When ReV2Al (Fm-3m, No. 225) is calculated with PET-OMAD-S (machine-learned potential), the energy of mixing from AlRe3 and AlV3 in the Fm-3m structure is -136.9 meV/atom and the Poisson's ratio (Hill average) is 0.393.